ZrTa2Tc2Os (space group P3m1) / r²SCAN / crystallographic density D$_x$ 14.14 g cm⁻³ / signed distance to the hull of all other phases (positive above) 28 meV atom⁻¹ / cohesion energy 7.61 eV per atom / D(E$_F$) 0.21 per eV per atom
Cu2As3P (space group Pc) / r²SCAN / net magnetization 0.00 μB per atom
CaAgZn (space group Pnma) / r²SCAN / bandwidth of hyperbolic dispersion 0.00 eV / C* 2 / L* 88 / CIE a* -2 / yellowness (b*) 1 / lowest principal plasma energy 4.51 eV
LaCu$_2$In (space group Fm$\bar{3}$m) / r²SCAN / crystallographic density D$_x$ 7.86 g cm⁻³ / signed distance to the hull of all other phases (positive above) 66 meV atom⁻¹ / cohesion energy 3.82 eV per atom / D(E$_F$) 0.35 per eV per atom
SrAlTcO$_6$ (space group F$\bar{4}$3m) / GGA-PBEsol / volume per atom 11.8 Å3/atom
BaGaGeH (space group P3m1) / r2SCAN with spin-orbit coupling / uniaxial spin fraction at the CB edge (r2SCAN) 50 % / r2SCAN spin splitting at the conduction band minimum 0.000 meV / valence-band-edge spin splitting calculated with r²SCAN 0.000 meV / r²SCAN conduction-band-edge Rashba constant 0.18 eV Å / Rashba parameter at the VBM (r2SCAN) 0.00 eV Å
Rb2MnBr4 (space group I4/mmm) / r2SCAN+U+rVV10 / smallest energy separation to the next band among states near the valence band maximum 0.15 eV / m$_h$* along the lightest direction 2.00 m0 / maximum eigenvalue of the hole effective-mass tensor 4.20 m0 / energy separation to the next band at the valence band maximum 0.27 eV
L12 ZrIr3 (space group Pm-3m) / GGA-PBEsol / bulk resistivity at room temperature 10.2 μΩ cm